Crystal & Case & Theory & Remark & Result \\
\hline
amorphous Si$_{3}$N$_{4}$, surface groups: 4.3 NH$_{2}$/nm² + 4.3 NH/nm² & reaction N-H* + MoCl5 → N-MoCl4* + HCl at a full inhibitor layer of CF3C2H4SH (bound by CF3C2H4SH + NH2* → C3H4SF3* + NH3; 3.4 per nm²), 1.16 nm² surface unit cell & r2SCAN+rVV10 & not checked against measurements; from a constrained structure, not a true saddle; its edge-sharing tetrahedra may be unusually reactive; one patch of a glass that a learned potential made; the slab has a lower form & E$_{TS}$ − E(separated reactants) 0.68 eV; activation barrier from the adsorbed state 1.35 eV; ΔE$_{TS}$ = E$_{TS}$(with inhibitor) − E$_{TS}$(without inhibitor), best site on each surface 1.68 eV \\
SiBCN glass (H atomic fraction 8%, model stoichiometry Si$_{28}$B$_{24}$N$_{54}$C$_{8}$H$_{10}$) & reaction Si-C + NH3 → Si-NH2 + H-C of one molecule with one Si-C bond, at one 1.77 Å bond picked for a low transition state and for a low product, with the attacked Si bonded to 2 N and 1 C, and the leaving C to 1 B and 2 Si at angles of 110° and 117° to the bond & r2SCAN+rVV10 & barely checked against measurements; the glass is a bond-switching model; this glass's gap and easiest reactions may be those of defects; probably about 0.2 eV too low, to judge by coupled cluster on molecules; the attacked bond doesn't fully break & TS energy (relative to the isolated molecule and bare glass) -0.46 eV; activation energy relative to the molecule's lowest-energy state next to the bond 1.42 eV \\
bare Ru(0001) slab & reaction NiCp2 → C10H9Ni* + H* (by C-H scission; NiCp2 = bis(cyclopentadienyl)nickel), 1.01 nm² surface unit cell & r2SCAN+rVV10 & this method missed its lab check on barriers; crowded by its periodic images & E$_{TS}$ − E(separated reactants) -3.74 eV \\
a-Al$_{2}$O$_{3}$ (7.2 OH/nm²) & reaction O-H* + MoCl5 → O-MoCl4* + HCl at a full inhibitor layer of hexafluoroacetylacetone (enol) (bound by Hhfac + OH* → C5HO2F6* + H2O; 2.7 per nm²), less one molecule per cell,, 1.11 nm² surface unit cell & r2SCAN+rVV10 & not checked against measurements; one patch of a glass that a learned potential made; the slab has a lower form & E$_{TS}$ − E(separated reactants) -0.41 eV; activation barrier from the adsorbed state 0.61 eV; ΔE$_{TS}$ = E$_{TS}$(with inhibitor) − E$_{TS}$(without inhibitor), best site on each surface 0.91 eV; reaction energy from the separated reactants to the adsorbed products -0.41 eV; net reaction energy with reactants and products at infinite separation -0.67 eV \\
carbon-bridged OSG (SiCOH) with bridging CH$_{2}$:O = 1:3 (model Si$_{32}$C$_{16}$O$_{48}$H$_{32}$) & reaction Si-O + HCl → Si-Cl + H-O of one molecule with one Si-O bond, representative scissile bond of 1.62 Å, attacked Si center bearing 3 O and 1 C, departing O 2-fold coordinated by Si with a bond angle of 142° & r2SCAN+rVV10 & barely checked against measurements; the glass is a bond-switching model; probably about 0.2 eV too low, to judge by coupled cluster on molecules; the highest of 2 saddles; the attacked bond doesn't fully break; a higher saddle may lie on the way & TS energy (relative to the isolated molecule and bare glass) 1.90 eV; activation energy relative to the molecule's lowest-energy state next to the bond 2.14 eV \\
OSG (SiCOH) with two methyl groups per three Si atoms (modeled as Si$_{27}$C$_{18}$O$_{45}$H$_{54}$) & reaction Si-O + HF → Si-F + H-O of one molecule with one Si-O bond, lowest among the bonds of this kind examined & r2SCAN on r2SCAN+rVV10 geometries & barely checked against measurements; the glass is a bond-switching model; probably about 0.2 eV too low, to judge by coupled cluster on molecules & TS energy (relative to the isolated molecule and bare glass) 0.69 eV \\
a-SiC:H with 42 at.% H (modeled as Si$_{40}$C$_{44}$H$_{60}$) & reaction Si-C + HF → Si-F + H-C of one molecule with one Si-C bond, at one typical 1.89 Å bond of the attacked SiC4 unit, leaving-group C attached to 2 H and 2 Si, its other bonds at 105°, 107° and 115° to this one & PBE0-D3(BJ) on r2SCAN+rVV10 geometries & barely checked against measurements; the glass is a bond-switching model; probably about 0.2 eV too low, to judge by coupled cluster on molecules; the highest of 2 saddles; a higher saddle may lie on the way & TS energy (relative to the isolated molecule and bare glass) 2.14 eV; activation energy relative to the molecule's lowest-energy state next to the bond 2.37 eV \\
methyl-functionalized amorphous SiO$_{2}$ (model of SiOCH) with 2.8 Si-CH$_{3}$/nm² and 1.4 OH/nm² & reaction O-H* + CoCp2 → O-Co(C5H5)* + CpH (CoCp2 = bis(cyclopentadienyl)cobalt) at a full inhibitor layer of bis(dimethylamino)dimethylsilane (bound by SiMe2(NMe2)2 + H* → SiC4H12N* + C2H7N; 0.7 per nm²), 1.45 nm² surface unit cell & HSE06-D3(BJ)//r2SCAN+rVV10 & not checked against measurements; from a constrained structure, not a true saddle; one patch of a glass that a learned potential made; the slab may have a lower form & E$_{TS}$ − E(separated reactants) 1.13 eV; activation barrier from the adsorbed state 1.81 eV; ΔE$_{TS}$ = E$_{TS}$(with inhibitor) − E$_{TS}$(without inhibitor), best site on each surface 0.77 eV \\
amorphous SiO2 with one OH group to six Si (modelled as Si36O75H6) & reaction Si-O + NH3 → Si-NH2 + H-O of one molecule with one Si-O bond, at one 1.62 Å bond picked as typical, with the attacked Si bonded to 4 O, and the leaving O to 2 Si at an angle of 137° to the bond & r2SCAN on r2SCAN+rVV10 geometries & barely checked against measurements; the glass is a bond-switching model; probably about 0.2 eV too low, to judge by coupled cluster on molecules & TS energy (relative to the isolated molecule and bare glass) 1.77 eV; activation energy relative to the molecule's lowest-energy state next to the bond 1.73 eV \\
bare Cu(111) & reaction Ru(tmm)(CO)3 → Ru(tmm)(CO)2* + CO* (Ru(tmm)(CO)3 = tricarbonyl(trimethylenemethane)ruthenium) at a full inhibitor layer of CF3COOH (bound by CF3COOH → C2O2F3* + ½ H2; 6.1 per nm²), less one molecule per cell,, 1.48 nm² cell & rev-vdW-DF2//r2SCAN+rVV10 & not checked against measurements; a surface atom is drawn up, over an unknown barrier; an unconfirmed saddle; the inhibitors move aside, over an unknown barrier & E$_{TS}$ − E(separated reactants) 1.70 eV; activation barrier from the adsorbed state 2.23 eV; ΔE$_{TS}$ = E$_{TS}$(with inhibitor) − E$_{TS}$(without inhibitor), best site on each surface 1.76 eV \\
phosphosilicate glass with one P to eight Si (modelled as Si32P4O74) & reaction P-O + HF → P-F + H-O of one molecule with one P-O bond, mean over 3 typical bonds & PBE0-D3(BJ) on r2SCAN+rVV10 geometries & barely checked against measurements; the glass is a bond-switching model; probably about 0.2 eV too low, to judge by coupled cluster on molecules; the H passes by way of another atom; at some sites a higher saddle may lie on the way & TS energy (relative to the isolated molecule and bare glass) 1.05 eV; activation energy relative to the molecule's lowest-energy state next to the bond 1.45 eV \\
a-HfO$_{2}$ (6.7 OH/nm²) & reaction O-[C3H9Si]* + Hf(MeCp)2Me2 → O-Hf(MeCp)2Me* + [C3H9Si]Me (Hf(MeCp)2Me2 = dimethylbis(methylcyclopentadienyl)hafnium) at a full inhibitor layer of (dimethylamino)trimethylsilane (bound by SiMe3(NMe2) + H* → SiC3H9* + C2H7N; 2.5 per nm²), less one molecule per cell,, 1.19 nm² surface unit cell & optB88-vdW//r2SCAN+rVV10 & not checked against measurements; a higher saddle may lie on the way; an unconfirmed saddle; one patch of a glass that a learned potential made & E$_{TS}$ − E(separated reactants) 2.16 eV; activation barrier from the adsorbed state 3.49 eV \\
bare W(110) slab & reaction [C2H3O2]* + MoO2Cl2 → Cl* + [C2H3O2]MoO2Cl* at a full inhibitor layer of acetic acid (bound by AcOH → C2H3O2* + ½ H2; 7.4 per nm²), 1.48 nm² surface unit cell & r2SCAN+rVV10 & not checked against measurements; an unconfirmed saddle & E$_{TS}$ − E(separated reactants) 1.16 eV \\
amorphous MgSiO$_{3}$ network & reaction Mg-O + H2O → Mg-OH + H-O of one molecule with one Mg-O bond, at one 3.04 Å bond picked as typical, with the attacked Mg bonded to 5 O, and the leaving O to 2 Si at angles of 77° and 149° to the bond & PBE0-D3(BJ) on r2SCAN+rVV10 geometries & barely checked against measurements; a learned potential made the glass; other bonds change too; probably about 0.2 eV too low, to judge by coupled cluster on molecules; the search is unsure in glasses with a metal; the attacked bond doesn't fully break; counted from a lower form of the glass & TS energy (relative to the isolated molecule and bare glass) 1.06 eV \\
fluorinated silicate glass (SiOF) containing 7 at.% F (Si$_{36}$F$_{8}$O$_{68}$ cell) & reaction Si-O + NH3 → Si-NH2 + H-O of one molecule with one Si-O bond, arithmetic mean across 3 typical bonds & rev-vdW-DF2 on r2SCAN+rVV10 geometries & barely checked against measurements; the glass is a bond-switching model; probably about 0.2 eV too low, to judge by coupled cluster on molecules & TS energy (relative to the isolated molecule and bare glass) 1.41 eV \\
amorphous TiO2 with 4.1 OH per nm² & reaction [C4H9O3P]H* + MoO2Cl2 → [C4H9O3P]MoO2Cl* + HCl at a full inhibitor layer of butylphosphonic acid (bound by BuPO3H2 + OH* → PC4H10O3* + H2O; 3.4 per nm²), 1.46 nm² cell & ωB97M-V//r2SCAN+rVV10 & not checked against measurements; from a constrained structure, not a true saddle; one patch of a glass that a learned potential made; the products lie above the transition state & E$_{TS}$ − E(separated reactants) -0.32 eV \\